First-principles data

compound  space group  theory  result  experiment
MgIn2F4  P42/mbc  r2SCAN+rVV10  density 4.60 g/cm³; energy above competing phases 65 meV/atom; cohesive energy 4.20 eV/atom  -
Sc6Cd2N  Fm-3m  r²SCAN  density 4.67 g/cm³; energy above competing phases 26 meV/atom; cohesive energy 4.13 eV/atom; states at Fermi level 0.72 per eV per atom  -
ThMg2Si2  P4/mmm  r²SCAN  density 5.41 g/cm³; energy above competing phases -19 meV/atom; cohesive energy 4.19 eV/atom; states at Fermi level 0.36 per eV per atom  -
Zr3Ru  P4/mmm  r²SCAN  density 7.73 g/cm³; energy above competing phases 43 meV/atom; cohesive energy 6.16 eV/atom; states at Fermi level 0.87 per eV per atom  -
NdMg3Pt2  P6/mmm  r²SCAN  density 8.33 g/cm³; energy above competing phases 95 meV/atom; states at Fermi level 0.39 per eV per atom  -
Ti19Si8  Cmmm  r²SCAN  density 4.43 g/cm³; energy above competing phases 20 meV/atom; cohesive energy 5.29 eV/atom; states at Fermi level 0.43 per eV per atom  -
rocksalt GdN  -  r2SCAN+rVV10  density 9.33 g/cm³; energy above competing phases -509 meV/atom; cohesive energy 6.41 eV/atom; states at Fermi level 0.03 per eV per atom  density 9.105 g/cm³ (NaCl type)
Hg7CdGa16O32  P-43m  r²SCAN  density 7.98 g/cm³; energy above competing phases 42 meV/atom; cohesive energy 4.11 eV/atom  -
ordered Ta0.5Nb0.5N  P-6m2  r²SCAN  density 11.58 g/cm³; energy above competing phases 16 meV/atom; cohesive energy 7.33 eV/atom; states at Fermi level 0.04 per eV per atom  -
ScMn2SiC  Cmcm  r²SCAN  density 5.07 g/cm³; energy above competing phases 28 meV/atom; cohesive energy 5.00 eV/atom; states at Fermi level 0.41 per eV per atom  -
Hf2ReZn  Fm-3m  r²SCAN  density 14.29 g/cm³; energy above competing phases 53 meV/atom; cohesive energy 5.77 eV/atom; states at Fermi level 0.44 per eV per atom  -
Na3Mg2Zn2Al3S10  I-42d  r²SCAN  density 2.46 g/cm³; energy above competing phases 42 meV/atom; cohesive energy 3.84 eV/atom  -
BeZn2P2  I41/amd  r²SCAN  density 4.06 g/cm³; energy above competing phases 30 meV/atom; cohesive energy 2.97 eV/atom  -
RuPtBe2  Fm-3m  r²SCAN  density 11.96 g/cm³; energy above competing phases 64 meV/atom; cohesive energy 5.42 eV/atom; states at Fermi level 0.65 per eV per atom  -
Pt3In2  P63/mmc  r²SCAN  density 14.35 g/cm³; energy above competing phases -34 meV/atom; cohesive energy 4.95 eV/atom; states at Fermi level 0.14 per eV per atom  -
ZrTa3Re4  R3m  r²SCAN  density 16.57 g/cm³; energy above competing phases 253 meV/atom; cohesive energy 7.69 eV/atom; states at Fermi level 1.04 per eV per atom  -
Ti5SnN  C2/m  r²SCAN  density 5.65 g/cm³; energy above competing phases 51 meV/atom; cohesive energy 5.27 eV/atom; states at Fermi level 0.57 per eV per atom  -
rutile GeO2  P42/mnm  r²SCAN  density 6.22 g/cm³; energy above competing phases -472 meV/atom; cohesive energy 5.00 eV/atom  density 6.239 g/cm³ (α, tetragonal, 293 K), cohesive energy 340.9 kcal/mol (rutile)
BeZnGe2As4  I-4  r²SCAN  density 5.10 g/cm³; energy above competing phases 9 meV/atom; cohesive energy 3.29 eV/atom  -
TaV2Al  Fm-3m  r²SCAN  density 8.32 g/cm³; energy above competing phases -52 meV/atom; cohesive energy 5.54 eV/atom  -
In4BrF3  P1  r2SCAN+rVV10  density 5.32 g/cm³; cohesive energy 3.38 eV/atom  -
Zr3NbN  Pm-3m  r²SCAN  density 6.95 g/cm³; energy above competing phases 78 meV/atom; cohesive energy 6.41 eV/atom; states at Fermi level 0.57 per eV per atom  -
Ti7BeB8C2  P-3m1  r²SCAN  density 4.41 g/cm³; energy above competing phases 51 meV/atom; cohesive energy 6.59 eV/atom; states at Fermi level 0.16 per eV per atom  -
HfMoC2  P63/mmc  r²SCAN  density 11.08 g/cm³; energy above competing phases -6 meV/atom; cohesive energy 7.44 eV/atom; states at Fermi level 0.03 per eV per atom  -